DFT-PBEsol predicts that ZrSnS2TeSe in Cc ((1+1) SL) has a mean Se–neighbor distance (3 nearest neighbors) of 2.717 angstrom and a mean Te–neighbor distance (3 nearest neighbors) of 2.946 angstrom.

r2SCAN+D3(BJ) gives ZrSeS in P2/m a mean Se–neighbor distance (3 nearest neighbors) of 2.683 angstrom.

r2SCAN+D3(BJ) predicts that ordered Zr0.5Ti0.5Se2 in C2/m has a mean Se–neighbor distance (3 nearest neighbors) of 2.621 angstrom.

DFT-HSE06 gives CsAuHgTeSe in Pmma ((2+2) SL) a mean Se–neighbor distance (3 nearest neighbors) of 2.633 angstrom.

DFT-r2SCAN predicts that Re2S2TeSe in Imm2 (1 + 1 superlattice) has a mean Se–neighbor distance (3 nearest neighbors) of 2.666 angstrom.